Computed values

r2SCAN+rVV10 gives Gd/F co-substituted tetragonal Hf0.5Zr0.5O2 of space group P42/nmc, with Gd on 6.25% of cation sites and F on 3.12% of anion sites (relaxed lattice parameters and positions (zero stress), one Hf15Zr15Gd2O62F2 SQS, no configurational averaging) an effective coordination number of oxygen of 3.3, a d_mean(O), bond length of 2.151 Å, an effective coordination number of fluorine of 2.6 and a d_mean(F), bond length of 2.192 Å.
r2SCAN+rVV10 gives monoclinic (P21/c) HfO2 with La on 6.25% of the cation sites, Y on 6.25% of the cation sites and compensating vacancies on 3.12% of the O sites (stress-free, one quasi-random Hf28La2Y2O62 cell) an effective coordination number of oxygen of 3.3 and a d_mean(O), bond length of 2.134 Å.
r2SCAN+rVV10 gives wurtzite Zn0.67Mg0.33O with Na on 4.17% of the cation sites and compensating vacancies on 2.08% of the O sites (stress-free, one quasi-random Zn30Mg16Na2O47 cell) an effective coordination number of oxygen of 3.9 and a d_mean(O), bond length of 1.968 Å.
r2SCAN+rVV10 gives t-Hf0.5Zr0.5O2:Sr (P42/nmc) with 3.12% Sr on the cation sublattice and 1.56% charge-compensating V_O on the O sublattice (relaxed lattice parameters and positions (zero stress), one Zr16Hf15SrO63 SQS, no configurational averaging) (remark: the tetragonal cell is distorted, and is tetragonal only on average; the atoms moved further after the cell was relaxed, which leaves some stress) an effective coordination number of oxygen of 3.3 and a d_mean(O), bond length of 2.140 Å.
r2SCAN+rVV10 gives titanium-doped o-Hf0.5Zr0.5O2 (Pbcn), dopant content 6.25% of cation sites (ε_xx = ε_yy = 0% referred to the polar phase's (001) plane, this phase's own lowest-energy orientation, one SQS realization, Hf15Zr15Ti2O64) an effective coordination number of oxygen of 2.9 and a d_mean(O), bond length of 2.089 Å.
r2SCAN+rVV10 predicts that Sr-substituted m-phase Hf0.5Zr0.5O2 (P21/c) with a Sr cation fraction of 6.25% and a compensating O-vacancy fraction of 3.12% (relaxed lattice parameters and positions (zero stress), one Hf15Zr15Sr2O62 SQS, no configurational averaging) has an effective coordination number of oxygen of 3.3 and a d_mean(O), bond length of 2.133 Å.
r2SCAN+rVV10 predicts that (Al, Ta) co-doped monoclinic ZrO2 (P21/c) with 12.5% Al and 12.5% Ta on the cation sites (relaxed lattice parameters and positions (zero stress), one Zr24Al4Ta4O64 SQS, no configurational averaging) has an effective coordination number of oxygen of 3.2 and a d_mean(O), bond length of 2.090 Å.
r2SCAN+rVV10 gives tetragonal (P42/nmc) HfO2 with Al on 6.25% of the cation sites and Ta on 6.25% of the cation sites (clamped to the polar phase's (001) plane at 0% biaxial strain, in its own lowest orientation, one quasi-random Hf28Al2Ta2O64 cell) (remark: the tetragonal cell is distorted, and is tetragonal only on average) an effective coordination number of oxygen of 3.0 and a d_mean(O), bond length of 2.082 Å.
r2SCAN+rVV10 predicts that ZrO2:Ga,Sc (antipolar Pbca, Ga = 6.25% of cations, Sc = 6.25% of cations, compensating V_O = 3.12% of O sites) (relaxed lattice parameters and positions (zero stress), one Zr28Ga2Sc2O62 SQS, no configurational averaging) has an effective coordination number of oxygen of 3.4 and a d_mean(O), bond length of 2.130 Å.
r2SCAN+rVV10 gives monoclinic (P21/c) Hf0.5Zr0.5O2 with Mg on 9.38% of the cation sites and compensating vacancies on 4.69% of the O sites (stress-free, one quasi-random Zr15Hf14Mg3O61 cell) an effective coordination number of oxygen of 3.4 and a d_mean(O), bond length of 2.124 Å.
r2SCAN+rVV10 predicts that antipolar orthorhombic (Pbca) Hf0.5Zr0.5O2 with Pb on 3.12% of the cation sites and compensating vacancies on 1.56% of the O sites (stress-free, one quasi-random Zr16Hf15PbO63 cell) has an effective coordination number of oxygen of 3.4 and a d_mean(O), bond length of 2.139 Å.
r2SCAN+rVV10 predicts that Y,Nb-codoped polar orthorhombic ZrO2 (Pca2₁) with 3.12% Y and 3.12% Nb on the cation sites (relaxed lattice parameters and positions (zero stress), one Zr30YNbO64 SQS, no configurational averaging) has an effective coordination number of oxygen of 3.4 and a d_mean(O), bond length of 2.143 Å.